First-principles data

Zr₄Ti₂Ga₃C₃ in C2/c by r2SCAN meta-GGA => electrons per atom (filled shells, Zr 4d) 2.9, band centre from the Fermi level (filled shells, Zr 4d) -2.53 eV, electrons per atom (filled shells, Ti 3d) 2.7, band centre from the Fermi level (filled shells, Ti 3d) -2.10 eV, electrons per atom (filled shells, Ga 4s) 1.2, band centre from the Fermi level (filled shells, Ga 4s) -5.99 eV